Calculated properties

compound  symmetry  system  theory  remark  E$_{f}$ [eV atom⁻¹]
Al2 C2 Cr1 Hf3  P3m1  -  WC  doubtful: it includes the strain energy of another functional's geometry  -0.5
Cd1 O5 Pt1 Sr2  Immm  -  DFT-PBEsol  -  -1.6
B1 S2 Se1 Y4  Imma  46% unlike-species pairs, Imma ordering  DFT-r2SCAN  -  -1.8
Al1 Ta2 W8  C2/m  -  r2SCAN+SOC  doubtful: it includes the strain energy of another functional's geometry  0.0
ordered Sn$_{0.25}$Ge$_{0.375}$Si$_{0.375}$  Amm2  -  DFT-HSE06  doubtful: it includes the strain energy of another functional's geometry  0.1
MnFe3PtPd  Pmm2  -  TM  doubtful: it includes the strain energy of another functional's geometry  0.0
Ti3MoSi4C8  R3m  -  optB88-vdW  doubtful: it includes the strain energy of another functional's geometry  -0.1
As1 Ge1 Ni5  P4/mmm  -  RPA@r2SCAN  -  -0.2
C$_{12}$H$_{14}$N$_{4}$O$_{6}$Hg  P-1  -  rVV10  -  -0.4
Cs1 H1 Te1  P2$_{1}$/m  -  DFT-r2SCAN  -  -0.7
Co3 Fe1 Ni6 Pd4  Pm  -  r2SCAN+rVV10  -  0.1
CaMgSn2Al  I-4m2  -  DFT-r2SCAN  -  -0.3